Computed values

r2SCAN shifted to the HSE06 gap run on monoclinic Lu2MoO6 (space group C2/c) finished: refractive index in the long-wavelength limit = 2.17, ε_inf = 4.72, refractive index at 589 nm = 2.24, Δn (long-wavelength limit) = 0.111, 589 nm birefringence = 0.127, Abbe number = 24
r2SCAN+U shifted to the HSE06 gap run on triclinic TlV2(P2O7)2 (space group P-1) finished: refractive index in the long-wavelength limit = 1.91, ε_inf = 3.64, refractive index at 589 nm = 1.66, Δn (long-wavelength limit) = 0.077, 589 nm birefringence = 0.282, absorption threshold for vertical transitions at α = 1 μm⁻¹ = 1.75 eV